Simulation summary

r2SCAN+rVV10 predicts that Ge₃Te₄ [C2/m, No. 12] has an average QTAIM charge of Ge of 0.43 e and an average QTAIM charge of Te of -0.32 e. r2SCAN+rVV10 predicts that TlYbSe2 [R-3m] has a total magnetic moment per atom of 0.00 μ_B/atom. r2SCAN+U gives Ba4Mn3O7(BO3) [Amm2] a total magnetic moment per atom of 0.00 μ_B/atom. r2SCAN+U gives Na₂FeH₂F₈ [C2/m, No. 12] an energy separation to the next valence band of the same spin of 0.88 eV and an energy distance to the opposite-spin VBM of 0.79 eV. r²SCAN predicts that Ti₅Nb₅Si₆ [Amm2, No. 38] has a D(EF) of 0.71 per eV per atom. r2SCAN+rVV10 gives Cs₂KTaTe₄ [I4̄2m, No. 121] a ΔEf of -0.96 eV per atom. r²SCAN gives ZnBeS₂ [P4̄m2, No. 115] an effective mass of electrons of 0.46 m_e. r2SCAN+rVV10 gives Cs₂SiTeS₂ [C2/m, No. 12] a ΔEf of -1.17 eV per atom. r²SCAN predicts that Sc₂CoSn₂ [C2/m, No. 12] has a total magnetic moment per atom of 0.00 μ_B/atom. HSE06 gives Ba2MgZnSb4 [I-4m2] a calculated Eg of 0.00 eV. r2SCAN+rVV10 gives Tl2TeI2Cl4 [I4/m] a thallium 6s occupation number per atom of 2.0, an occupied Tl 6s band center relative to the valence band maximum of -3.77 eV, a thallium 6p occupation number per atom of 0.8, a tellurium 5s occupation number per atom of 2.0, an occupied Te 5s band center relative to the valence band maximum of -10.93 eV and a tellurium 5p occupation number per atom of 2.8. r2SCAN + spin-orbit coupling gives RbLaSiSe₄ [P2₁/m, No. 11] a VB spin splitting of 0.00 meV, a spin-splitting parameter α of the valence band of 0.00 eV Å, a spin-splitting energy ΔE (CB) of 0.00 meV and a coefficient α of the linear-in-k spin splitting in the conduction band of 0.00 eV Å. r²SCAN gives YSc₃Pd₄ [P4/mmm, No. 123] an imaginary part of the interband dielectric function at 3 eV of 4.0 and an imaginary part of the interband dielectric function at 5 eV of 12. r²SCAN gives Hf2CoP [P21/m] a Drude plasma frequency of 3.50 eV, a Fermi-surface rms average of vF of 3.59 ×10⁵ m/s, a figure of merit ρ0λ of 15.3 ×10⁻¹⁶ Ω m², a lowest plasma frequency ωp of 2.66 eV, an ωp,max of 3.90 eV and a ρλ along the most favorable axis of 12.4 ×10⁻¹⁶ Ω m². r²SCAN gives CaCu2(P2O7)2 [P-1] an energy above the convex hull of 84 meV/atom, a crystal binding energy relative to isolated atoms of 5.04 eV per atom and a mass density of 3.24 g/cm^3. r²SCAN predicts that Hf₃Al [Pm3̄m, No. 221] has a hafnium 5d occupation number per atom of 3.1, an EF-referenced center of mass of the occupied Hf 5d partial DOS of -1.75 eV, an aluminum 3p occupation number per atom of 2.4 and an EF-referenced center of mass of the occupied Al 3p partial DOS of -2.66 eV. r²SCAN gives CoPd₃Ge₄ [Pm, No. 6] a germanium 4p occupation number per atom of 2.7 and an EF-referenced center of mass of the occupied Ge 4p partial DOS of -3.90 eV. r²SCAN gives BaMnO₂Se [Cmcm, No. 63] a bulk modulus divided by modulus of rigidity of 2.01, a speed of longitudinal sound waves of 4.26 km s⁻¹, a transverse speed of sound of 2.33 km s⁻¹, a Debye-averaged speed of sound of 2.60 km s⁻¹, a θD of 282 K and a minimum lattice thermal conductivity of 0.66 W/m·K. r²SCAN predicts that Hf4Fe2Sn5 [P2/m] has an average QTAIM charge of Hf of 1.29 e, an average QTAIM charge of Fe of -1.11 e and an average QTAIM charge of Sn of -0.59 e. r²SCAN gives La6Ga5Al [Immm] an average QTAIM charge of La of 1.19 e, an average QTAIM charge of Ga of -1.21 e and an average QTAIM charge of Al of -1.09 e. r2SCAN+rVV10 gives Cs₂Li₂UTe₄ [C2/m, No. 12] an effective electron mass in the b direction of 2.2 m_e and an electron effective mass at 25° from [101] of 26 m_e. HSE06 predicts that Ba₈Pd₄Sc₃O₁₈ [Pm3̄m, No. 221] has a magnitude of the largest Pd magnetic moment within atomic spheres of 0.11 μB. r2SCAN+U predicts that Sr₂Cu₃O₄Cl₂ [I4/mmm, No. 139] has an energy above the convex hull of 18 meV/atom and a mass density of 4.40 g/cm^3. HSE06 predicts that LiGaSiF₆ [P312, No. 149] has a calculated min. direct gap of 6.08 eV and a calculated band gap including spin-orbit coupling of 5.86 eV. r²SCAN gives MgAg4Zn4 [I4/mmm] a Vzz at the Zn nucleus of -0.97 ×10²¹ V/m², an asymmetry parameter η of the Zn EFG tensor of 0.33, a Zn quadrupolar coupling magnitude of 2.87 MHz and a Zn NQR frequency ν_NQR (highest line) of 0.844 MHz. r²SCAN gives Ca₂Pd₆B [Fm3̄m, No. 225] a modulus of rigidity of 48.3 GPa, a Young's modulus of 128 GPa, a Poisson's ratio of 0.33, a mass density of 8.46 g/cm^3, a bulk modulus of elasticity of 125 GPa and a universal elastic anisotropy (AU) of 0.13. r²SCAN gives BaCaAuZn [Amm2] an imaginary part of the interband dielectric function at 0.5 eV of 68, an imaginary part of the interband dielectric function at 0.75 eV of 53, an imaginary part of the interband dielectric function at 1 eV of 33, an imaginary part of the interband dielectric function at 1.25 eV of 20, an imaginary part of the interband dielectric function at 1.5 eV of 13 and an imaginary part of the interband dielectric function at 2 eV of 9.4. r²SCAN predicts that Sr₂PtRuO₆ [C2/m, No. 12] has a shortest Ru–O bond length of 1.91 angstrom, a shortest Pt–O bond length of 1.95 angstrom and a shortest Sr–O bond length of 2.45 angstrom. r²SCAN gives Mg₃Pd [P6₃cm, No. 185] a ΔEf of -0.42 eV per atom. r²SCAN predicts that YAg₈In₃ [P3m1, No. 156] has an yttrium 4d occupation number per atom of 2.1, an EF-referenced center of mass of the occupied Y 4d partial DOS of -2.48 eV, a silver 4d occupation number per atom of 9.8, an EF-referenced center of mass of the occupied Ag 4d partial DOS of -4.99 eV, an indium 5s occupation number per atom of 1.4 and an EF-referenced center of mass of the occupied In 5s partial DOS of -5.19 eV. r2SCAN+rVV10 gives La3AsTe6 [Cmc21] a lanthanum 5d occupation number per atom of 1.9, an occupied La 5d band center relative to the valence band maximum of -2.51 eV, a lanthanum 4f occupation number per atom of 0.2, an occupied La 4f band center relative to the valence band maximum of -1.11 eV, an arsenic 4s occupation number per atom of 1.9 and an occupied As 4s band center relative to the valence band maximum of -10.73 eV. r²SCAN gives Ag₃RhF₈ [C222, No. 21] a Vzz at the Rh nucleus of -2.75 ×10²¹ V/m² and an asymmetry parameter η of the Rh EFG tensor of 0.86.